Calculated properties

[HSE06 on r2SCAN geometries] silicon (#227), hydrogen interstitial at the 90° Shockley partial, Burgers vector 1/6⟨112⟩, line along ⟨110⟩, glide plane (111), core structure: glide set, with the double-period reconstruction, one defect per 15.4 Å of line (remark: not checked against measurements): stable q (core site, EF − EV = Eg/2) = 1 e, equilibrium charge state q in the bulk for EF = E_VBM + Eg/2 = 1 e, ε(+1/0) − E_VBM,bulk at the core = 0.64 eV, ε(0/-1) − E_VBM,bulk at the core = 0.83 eV, bulk defect level (+1/-1) above Ev = 0.81 eV
[HSE06 on r2SCAN geometries] gallium arsenide (#216), Ga substituting for As at the core of the Ga-core 30° Shockley partial, Burgers vector 1/6⟨112⟩, line along ⟨110⟩, glide plane (111), core structure: glide set, with its core atoms paired along the line, one defect per 16.0 Å of line (remark: not checked against measurements): stable q (core site, EF − EV = Eg/2) = 0.00 e, equilibrium charge state q in the bulk for EF = E_VBM + Eg/2 = -1 e, ε(0/-2) − E_VBM,bulk at the core = 1.02 eV, bulk defect level (+1/0) above Ev = 0.13 eV, bulk defect level (0/-1) above Ev = 0.33 eV, bulk defect level (-1/-2) above Ev = 0.73 eV